DFT results

Formula  Space group  Theory  Result
Zn3BeAl8O16  P-4m2  r2SCAN  hole self-trapping energy 0.42 eV; depth of the self-trapped hole's level 1.03 eV
monoclinic LiMgZnAlS₄  Pc, No. 7  r2SCAN  hole self-trapping energy 0.22 eV; depth of the self-trapped hole's level 1.21 eV
ZrGeO4  I41/a  r2SCAN  hole self-trapping energy 0.47 eV; depth of the self-trapped hole's level 1.49 eV
orthorhombic SiSF₂  Amm2, No. 38  r²SCAN+rVV10  hole self-trapping energy 0.47 eV; depth of the self-trapped hole's level 1.34 eV
triclinic Na₂S₂O₇  P-1, No. 2  r2SCAN  hole self-trapping energy 1.17 eV; depth of the self-trapped hole's level 2.76 eV; depth of the level of a hole self-trapped on O 2.76 eV
calcite LuBO₃  -  r2SCAN  hole self-trapping energy 0.53 eV; depth of the self-trapped hole's level 1.57 eV
Gd2S3-type Y₂O₃  -  r2SCAN  hole self-trapping energy 0.57 eV; depth of the self-trapped hole's level 1.86 eV
monoclinic BeB₁₂H₁₂  C2/c, No. 15  r²SCAN+rVV10  hole self-trapping energy 0.32 eV; depth of the self-trapped hole's level 1.04 eV
beta-NaAlO₂  -  r2SCAN  hole self-trapping energy 0.76 eV; depth of the self-trapped hole's level 1.96 eV
tetragonal Li₂Mg₂₂N₇F₂₅  P4/mmm, No. 123  r²SCAN+rVV10  hole self-trapping energy 1.37 eV; depth of the self-trapped hole's level 2.75 eV
BeSiN2  Pca21  r2SCAN  hole self-trapping energy 0.25 eV; depth of the self-trapped hole's level 1.40 eV
triclinic Ca₁₂Te₄O₂₅  P1, No. 1  r2SCAN  hole self-trapping energy 1.20 eV; depth of the self-trapped hole's level 2.49 eV
cubic Cs₂Ge₂Se₅  P-43m, No. 215  r²SCAN+rVV10  hole self-trapping energy 0.27 eV; depth of the self-trapped hole's level 0.63 eV
tetragonal MgZnO₂  P4/nmm, No. 129  r2SCAN  hole self-trapping energy 0.10 eV; depth of the self-trapped hole's level 1.31 eV
monoclinic CsNaIn₂F₆  Pc, No. 7  r2SCAN  hole self-trapping energy 1.59 eV; depth of the self-trapped hole's level 3.21 eV
Rb6Mg5Br2Cl14  I4mm  r²SCAN+rVV10  hole self-trapping energy 0.27 eV; depth of the self-trapped hole's level 1.45 eV
orthorhombic SeO₂  P2₁2₁2₁, No. 19  r²SCAN+rVV10  hole self-trapping energy 0.70 eV; depth of the self-trapped hole's level 1.74 eV
orthorhombic Mg₂ZnO₃  Immm, No. 71  r2SCAN  hole self-trapping energy 0.42 eV; depth of the self-trapped hole's level 1.13 eV
triclinic Al₆F₁₉  P1, No. 1  r2SCAN  hole self-trapping energy 1.48 eV; depth of the self-trapped hole's level 3.71 eV
monoclinic Na₄CuCl₅  C2/m, No. 12  r2SCAN  hole self-trapping energy 1.64 eV; depth of the self-trapped hole's level 2.67 eV
monoclinic GaAs₃O₉  Cc, No. 9  r2SCAN  hole self-trapping energy 0.87 eV; depth of the self-trapped hole's level 2.18 eV
rhombohedral NaHoO₂  R-3m, No. 166  r2SCAN  hole self-trapping energy 0.52 eV; depth of the self-trapped hole's level 1.52 eV
rhombohedral Y₃Zr₄O₁₂F  R3, No. 146  r2SCAN  hole self-trapping energy 0.76 eV; depth of the self-trapped hole's level 1.95 eV
SrHfO3  Pnma  r2SCAN  hole self-trapping energy 0.55 eV; depth of the self-trapped hole's level 1.61 eV